DFT results

DFT-r2SCAN gives Co solute atom at the Σ3 (111) symmetric tilt grain boundary about [1-10] in fcc Ir (A = 0.77 nm² per solute) (remark: not checked against measurements) a free-surface segregation energy from a substitutional site in bulk Ir (negative if bound) (solute left where the cleavage finds it) of 0.00 eV.